Simulation summary

Crystal	Space group	System	Method	Remark	Result
Y$_2$TaNbO$_8$	C2	-	MACE-MPA-0 (machine-learned potential)	-	lowest optical phonon frequency at Γ (imaginary shown as negative) 110.7 cm-1
Zn6STe5	Cm	+1% biaxial strain in the (010) plane	Stillinger-Weber (force field)	-	average volume per atom 27.1 Å³ per atom
NaLiAg$_2$Te$_2$	P$\bar{3}$m1	-	PBE	-	CBM effective mass 0.08 m_0
SbBN2	P3m1	-	PBEsol	-	average volume per atom 10.6 Å³ per atom
Na$_2$GeO$_3$	Cmc2$_1$	+0.75% biaxial strain in the (001) plane	PBEsol	-	CBM effective mass 0.42 m_0
AgGaSSe	-	two-dimensional (2D) nanosheet	MS2	doubtful	electron work function 5.47 eV
K2AuBiI6	Fm-3m	-	PET-OMAD-S (machine-learned potential)	-	lowest optical phonon frequency at Γ (imaginary shown as negative) -29.51 cm-1
Cu$_2$Al$_2$Se$_3$Te	C2	+0.8% uniaxial strain along [100]	PBE	-	theoretical energy band gap 0.80 eV
Mo$_9$PtTiCu	P4mm	-	MACE-MPA-0 (machine-learned potential)	-	stiffness matrix element C11 183.8 GPa; stiffness matrix element C12 244.5 GPa; stiffness matrix element C13 178.1 GPa; stiffness matrix element C33 277.0 GPa; stiffness matrix element C44 44.51 GPa
high quartz (SiO$_2$)	-	+0.75% shear strain between [1-100] and [11-20]	PBE+D3(BJ)	doubtful	harmonic mean of the directional hole effective masses 3.012 m_0
TiTa$_2$Si$_6$	C222	-0.8% uniaxial strain along [100]	PBEsol	-	density of states within about 0.2 eV of the Fermi energy 0.236 states/eV per atom; E(ε) − E(0) 1.160 meV/atom; uniaxial stress (tension positive) -3.061 GPa
CdCoO$_3$	P4/mmm	at 6 GPa	PBEsol	-	average volume per atom 9.9 Å³ per atom